Simulation summary

formula & symmetry & system & theory & lowest ω_opt(Γ) (< 0 if imaginary) [cm^-1] \\
\hline
Ba2Sc2O5 & C2/m, No. 12 & - & MACE-MPA-0 (machine-learned potential) & 78.61 \\
ZrAgAl & P-6m2 & -0.75% uniaxial strain along [0001] & BLYP & 94.82 \\
Ir5Ni & P4/mmm, No. 123 & - & r2SCAN & 81.08 \\
La2CoRh2Ni & C2/m, No. 12 & under uniaxial strain of +0.8% in the [010] direction & PBEsol & 86.81 \\
YGeBi & Cmcm, No. 63 & - & SevenNet-l3i5 (machine-learned potential) & 29.05 \\
Sc2AlIn & Fm-3m, No. 225 & in the Sc2ZnIn lattice & HISS & 179.5 \\
Ti2W2C3 & C2/m, No. 12 & - & MACE-MPA-0 (machine-learned potential) & 126.1 \\
Zr2RuSi2 & Immm & +1% uniaxial strain along [001] & PET-OMat-S (machine-learned potential) & 154.7 \\